Simulation summary

KMo3O14P2 (P2_1/m, monoclinic) by r²SCAN+U => electron effective mass me* along the b direction 2.8 m₀
HfMnAs2 (P-6m2) by DFT-r2SCAN => V/N 18.9 Å3/atom
AlSc2Na3Se6 (C2/m, monoclinic) by DFT-r2SCAN => electron effective mass along a 0.45 m₀, electron effective mass me* along the b direction 0.46 m₀, electron effective mass perpendicular to the ab plane 7.1 m₀
CrFe2Br8 (Cm, monoclinic) by r²SCAN+U+rVV10 => hole eff. mass (c direction) 7.2 m₀
ZnRuNi2N (P4/mmm, tetragonal) by DFT-r2SCAN => electric field gradient Vzz at N -2.75 ×10²¹ V/m², asymmetry parameter of the electric field gradient at N 0.00, N quadrupolar coupling constant CQ (absolute value) 1.36 MHz, highest pure quadrupole resonance frequency of nitrogen 1.02 MHz
GaCo8Mn4Si3 (R-3m, rhombohedral) by DFT-r2SCAN => electric field gradient Vzz at Ga 0.70 ×10²¹ V/m², asymmetry parameter of the electric field gradient at Ga 0.00, Ga quadrupolar coupling constant CQ (absolute value) 2.90 MHz, highest pure quadrupole resonance frequency of gallium 1.45 MHz
Rb3PrPm2S6 (C2/m) by r²SCAN+rVV10 shifted to the HSE06 gap (remark: 4f levels left out) => direct optical absorption onset E_onset at 1 μm⁻¹ 3.59 eV, computed E_onset − Eg 0.46 eV, direct optical absorption onset E_onset at 10 μm⁻¹ 3.69 eV, direct optical absorption coefficient α at λ = 589 nm 0.00 per μm, ideal solar conversion efficiency of a 0.5 micron thick PV cell without phonon-assisted absorption 0.8 %
Na2Mn3Br8 (R-3m) by r²SCAN+U+rVV10 => in-plane (ab) hole effective mass 1.7 m₀
Sn2Pd2Eu (P4/nmm, tetragonal) by DFT-r2SCAN => electric field gradient Vzz at Eu 3.03 ×10²¹ V/m², asymmetry parameter of the electric field gradient at Eu 0.06, Eu quadrupolar coupling constant CQ (absolute value) 66.1 MHz, highest pure quadrupole resonance frequency of europium 19.8 MHz
Sc5GeTe4 (I4/m) by DFT-r2SCAN (remark: metallic, and in good metals electrons carry most of the heat) => B/G ratio 1.74, longitudinal wave speed cL 4.60 km/s, transverse speed of sound 2.62 km/s, average sound velocity 2.92 km/s, θD 298 K, minimum lattice thermal conductivity 0.65 W/m-K
HfCu2S3 (P2_1/m, monoclinic) by r²SCAN shifted to the HSE06 gap => real part of the refractive index for E ∥ b at 589 nm 3.25, n at 589 nm along the indicatrix axis 9° from the crystallographic c axis 3.27, RI at 589 nm (almost normal to the bc plane) 3.32
VIn2O5 (Pna2_1, orthorhombic) by r²SCAN+U => incompressibility 185 GPa
Au3AgCa2Ge4 (P-4m2, tetragonal) by DFT-r2SCAN => electric field gradient Vzz at Ca 1.12 ×10²¹ V/m², asymmetry parameter of the electric field gradient at Ca 0.02, Ca quadrupolar coupling constant CQ (absolute value) 1.10 MHz, highest pure quadrupole resonance frequency of calcium 0.236 MHz, electric field gradient Vzz at Ag -1.37 ×10²¹ V/m², asymmetry parameter of the electric field gradient at Ag 0.00
ZrOs (Pm-3m) by DFT-r2SCAN => incompressibility 220 GPa
ThSrRb2S4 (P2/m, monoclinic) by r²SCAN+rVV10 => V/N 30.1 Å3/atom
AuKRbSb (Ama2, orthorhombic) by r²SCAN+rVV10 => V/N 34.8 Å3/atom